Within r2SCAN meta-GGA, O diffusion along the Σ5 twist grain boundary on the (001) plane of fcc Ir (remark: this method missed its lab check) is found to have an energy change on segregation from the lowest-energy site in bulk Ir (negative if energetically favourable) of -1.39 eV.